Simulation summary

According to rev-vdW-DF2, SiH$_{3}$CH$_{2}$CHCH$_{2}$(ads) on NiSi$_{2}$(111) with Si termination (remark: this method missed its lab check on binding energies) has a harmonic Gibbs free energy of adsorption at 10 Pa and 200 °C of 0.34 eV, a harmonic Gibbs free energy of adsorption at 10 Pa and 300 °C of 0.62 eV and a harmonic Gibbs free energy of adsorption at 10 Pa and 400 °C of 0.91 eV.